According to r2SCAN+rVV10, the reaction Nb-O + H2O → Nb-OH + H-O of one molecule with one Nb-O bond in Nb2O5 with an amorphous structure (with the unreacted molecule near a typical 2 Å bond between the Nb to be attacked (6 O neighbors) and the leaving O (2 Nb neighbors, bond angle 163°)) (remark: a learned potential made the glass; other bonds change too) has a Nb···O separation of the attacked centre and the leaving atom of 2.00 angstrom, an internuclear distance r between the attacked niobium and the oxygen of the attacking molecule of 5.72 angstrom, a distance between the O of the molecule and the transferred H of 1.00 angstrom and a distance d(O–H) between the leaving and transferred atoms of 4.63 angstrom.